Formula & Space group & Functional & Result \\
\hline
Ni$_2$V$_3$W(PO$_4$)$_6$ & P1, #1 & r²SCAN+U & elastic tensor component C$_{44}$ 57.5 GPa; elastic tensor component C$_{55}$ 51.5 GPa; elastic tensor component C$_{66}$ 55.1 GPa; elastic tensor component C$_{14}$ 0.6 GPa; elastic tensor component C$_{15}$ -4.0 GPa; elastic tensor component C$_{16}$ -5.5 GPa \\
C5H6N2OS & P21/c & r²SCAN+rVV10 & elastic tensor component C$_{44}$ 8.3 GPa; elastic tensor component C$_{55}$ 18.6 GPa; elastic tensor component C$_{66}$ 5.2 GPa; elastic tensor component C$_{15}$ 7.1 GPa; elastic tensor component C$_{25}$ 4.9 GPa; elastic tensor component C$_{35}$ 15.9 GPa \\
Y2CoIrAl4 & Amm2 & DFT-r2SCAN & elastic tensor component C$_{44}$ 35.7 GPa; elastic tensor component C$_{55}$ 58.2 GPa; elastic tensor component C$_{66}$ 94.5 GPa \\
Sr2PdCu & P21/m & DFT-r2SCAN & elastic tensor component C$_{11}$ 50.2 GPa; elastic tensor component C$_{12}$ 27.9 GPa; elastic tensor component C$_{13}$ 19.7 GPa; elastic tensor component C$_{22}$ 62.6 GPa; elastic tensor component C$_{23}$ 26.7 GPa; elastic tensor component C$_{33}$ 59.3 GPa \\
Sc$_2$Zr$_3$Ge$_4$ & P2$_1$/c, #14 & DFT-r2SCAN & elastic tensor component C$_{11}$ 206 GPa; elastic tensor component C$_{12}$ 66.9 GPa; elastic tensor component C$_{13}$ 62.9 GPa; elastic tensor component C$_{22}$ 207 GPa; elastic tensor component C$_{23}$ 68.0 GPa; elastic tensor component C$_{33}$ 204 GPa \\
La$_2$SnTe$_5$ & Pbam, #55 & r²SCAN+rVV10 & elastic tensor component C$_{44}$ 37.2 GPa; elastic tensor component C$_{55}$ 14.6 GPa; elastic tensor component C$_{66}$ 15.8 GPa \\
Ga$_3$Al$_8$ & C2/m, #12 & DFT-r2SCAN & elastic tensor component C$_{11}$ 112 GPa; elastic tensor component C$_{12}$ 65.0 GPa; elastic tensor component C$_{13}$ 62.4 GPa; elastic tensor component C$_{22}$ 122 GPa; elastic tensor component C$_{23}$ 68.3 GPa; elastic tensor component C$_{33}$ 118 GPa \\
Ta$_4$N$_5$ & I4/m, #87 & DFT-r2SCAN & elastic tensor component C$_{16}$ -55.8 GPa \\